Rb3RhH6 (Fm-3m), -0.8% uniaxial strain along [110] | DFT-r2SCAN | volumetric mass density 3.706 g cm⁻³ | mean distance to the closest neighbouring atom 2.050 Å | minimum distance from H to its nearest neighbors 1.664 Å | longest H–X distance (X = first-shell neighbor) 1.665 Å | mean lateral strain ε_lat 0.214 %
BaCaW2O8 (I-4m2, No. 119) | DFT-HSE06 | volumetric mass density 5.342 g cm⁻³ | mean distance to the closest neighbouring atom 1.905 Å | length of lattice vector a 7.767 Å | lattice constant c 6.937 Å | average nearest-neighbor distance at the 8-coordinate Ca site 2.628 Å
Sr2ZnCd3Al2Si2 (C2) | DFT-r2SCAN | volumetric mass density 5.117 g cm⁻³ | mean distance to the closest neighbouring atom 2.739 Å | length of lattice vector a 6.305 Å | lattice parameter b 11.24 Å | lattice constant c 6.301 Å | β (conventional cell) 90.04 deg
Ca2ZrTiO6 (C2/m, No. 12) | DFT-r2SCAN | volumetric mass density 4.314 g cm⁻³ | mean distance to the closest neighbouring atom 2.047 Å | length of lattice vector a 9.538 Å | lattice parameter b 5.586 Å | lattice constant c 5.559 Å | β (conventional cell) 125.0 deg
Cu4Al3 (Immm, No. 71) | DFT-r2SCAN | volumetric mass density 6.210 g cm⁻³ | mean distance to the closest neighbouring atom 2.523 Å | length of lattice vector a 2.906 Å | lattice parameter b 3.330 Å | lattice constant c 18.51 Å | average nearest-neighbor distance at the 12-coordinate Cu site 2.632 Å [measured: Cu4Al3 (ζ): density = 5.6 g/cm³]
Be4Zn3CdSe8 (P1) | DFT-r2SCAN | volumetric mass density 4.970 g cm⁻³ | mean distance to the closest neighbouring atom 2.301 Å | length of lattice vector a 6.342 Å | lattice parameter b 6.640 Å | lattice constant c 7.747 Å | mean separation ⟨d⟩ between zinc and its 4 closest neighbors 2.461 Å
NaCuInGaTe4 (I-4) | DFT-r2SCAN | volumetric mass density 5.036 g cm⁻³ | mean distance to the closest neighbouring atom 2.691 Å | length of lattice vector a 6.519 Å | lattice constant c 12.13 Å | average nearest-neighbor distance at the 4-coordinate Na site 2.970 Å
InSbV2O8 (P2, No. 3) | DFT-HSE06 | volumetric mass density 3.246 g cm⁻³ | mean distance to the closest neighbouring atom 1.747 Å | length of lattice vector a 5.524 Å | lattice parameter b 6.746 Å | lattice constant c 6.408 Å | β (conventional cell) 92.10 deg
LuGaO3 (R-3c, No. 167) | DFT-r2SCAN | volumetric mass density 9.070 g cm⁻³ | mean distance to the closest neighbouring atom 2.000 Å | length of lattice vector a 5.387 Å | lattice constant c 12.79 Å | average nearest-neighbor distance at the 3-coordinate Lu site 2.157 Å [measured: LuGaO3 (phase not stated): density = 8.8 g/cm³]
Rb4SnP2 (R-3m, No. 166) | DFT-r2SCAN | volumetric mass density 2.994 g cm⁻³ | mean distance to the closest neighbouring atom 3.068 Å | length of lattice vector a 6.040 Å | lattice constant c 27.52 Å | average nearest-neighbor distance at the 2-coordinate Sn site 2.487 Å
Al3GaGeAs2Se (Cm) | DFT-HSE06 | volumetric mass density 4.007 g cm⁻³ | mean distance to the closest neighbouring atom 2.448 Å | length of lattice vector a 8.081 Å | lattice parameter b 8.070 Å | lattice constant c 7.002 Å | β (conventional cell) 124.8 deg
NaCd2InSe4 (I-42m, No. 121) | DFT-r2SCAN | volumetric mass density 4.751 g cm⁻³ | mean distance to the closest neighbouring atom 2.640 Å | length of lattice vector a 6.332 Å | lattice constant c 11.83 Å | mean separation ⟨d⟩ between selenium and its 4 closest neighbors 2.685 Å
Hf3Pb (Cmcm) | DFT-PBEsol | volumetric mass density 14.33 g cm⁻³ | mean distance to the closest neighbouring atom 3.051 Å | length of lattice vector a 6.176 Å | lattice parameter b 10.94 Å | lattice constant c 5.095 Å | average nearest-neighbor distance at the 12-coordinate Hf site 3.120 Å
Pt7Au (Fm-3m, No. 225) | DFT-r2SCAN | volumetric mass density 20.89 g cm⁻³ | mean distance to the closest neighbouring atom 2.800 Å | length of lattice vector a 7.921 Å | average nearest-neighbor distance at the 12-coordinate Au site 2.800 Å
MgAg2Zn (P4/mmm, No. 123) | DFT-r2SCAN | volumetric mass density 7.627 g cm⁻³ | mean distance to the closest neighbouring atom 2.792 Å | length of lattice vector a 4.391 Å | lattice constant c 3.448 Å | average nearest-neighbor distance at the 12-coordinate Ag site 2.896 Å
LaTiPt2Ge2 (P-3m1, No. 164) | DFT-PBEsol | volumetric mass density 10.70 g cm⁻³ | mean distance to the closest neighbouring atom 2.663 Å | length of lattice vector a 4.309 Å | lattice constant c 6.972 Å | average nearest-neighbor distance at the 12-coordinate Ti site 2.834 Å